Simulation summary

Q: What does GGA-PBEsol give for tetragonal W4Rh [I4/mmm, no. 139]?
A: The volume per atom is 15 Å³ per atom.